Simulation summary

According to r2SCAN meta-GGA, ZrTiZnIn [P4mm] has an unscreened Drude plasma energy of 3.69 eV, an unscreened plasma energy (minimum over polarisation directions) of 2.51 eV, a ħω of the lowest plasmon of 14.39 eV, a percentage of solar radiation absorbed by an opaque slab of 45 %, a visible light transmission (VLT) through a 10 nm film of 28 % and a width of the photon-energy range with hyperbolic dispersion of 0.00 eV.

At the r2SCAN+U+rVV10 level, Cs2RbFeCl6 [Fm-3m] shows a nearest-neighbour bond length d(Fe–Cl) of 2.39 Å, a nearest-neighbour bond length d(Rb–Cl) of 3.03 Å and a nearest-neighbour bond length d(Cs–Cl) of 3.85 Å.

According to r2SCAN+U, LiCo₅F₁₂ (lithium cobalt fluoride) [Cmmm] has a V/N of 11 Å³/atom.

At the r2SCAN meta-GGA level, ScVN2 [R-3m] shows a V/N of 10 Å³/atom.

At the r2SCAN meta-GGA level, the Sc-Hf-Co compound ScHfCo₂ [P4/mmm] shows a net magnetic moment μ of 0.3 μB per atom.

At the r2SCAN+rVV10 level, PdSnTe3 [P21/m] shows a CIELAB lightness L* of 80, an a* value of 0.00, a CIELAB b* of 6 and a C* of 6.

At the r2SCAN+rVV10 shifted to the HSE06 gap level, Ba₃LaYS₆ (barium lanthanum yttrium sulfide) [R3̄c] shows an energy at which direct absorption first reaches 1 per micrometre of 3.15 eV, a calculated E_onset − E_g of 0.03 eV, an energy at which direct absorption first reaches 10 per micrometre of 3.33 eV, an optical absorption coefficient for vertical transitions at a wavelength of 589 nm of 0.00 per μm and an ideal solar cell efficiency η (thickness L = 0.5 μm, direct absorption) of 3.0 %.

At the r2SCAN+rVV10 level, ordered Hg₀.₇₅Zn₀.₂₅Te [I4̄2m] shows an enthalpy of formation of -0.2 eV per atom.

According to r2SCAN meta-GGA, CaBeP (calcium beryllium phosphide) [P6₃/mmc] has an enthalpy of formation of -0.9 eV per atom.

According to r2SCAN meta-GGA, ordered Ba₀.₅Sr₀.₅Mg [Fm3̄m] has a V/N of 39 Å³/atom.

According to r2SCAN meta-GGA, the Mg-Pd-Pt compound Mg₈PdPt₂ [Immm] has a Fermi-level density of states of 0.30 per eV per atom.

At the r2SCAN meta-GGA level, Sc₂Rh₅Ge (scandium rhodium germanide) [Pbam] shows an elastic shear modulus of 84.5 GPa, a modulus of elasticity of 221 GPa, a Poisson's coefficient ν of 0.31, a ρ_calc of 9.51 g/cm3, a bulk modulus of 194 GPa and an A_U of 0.38.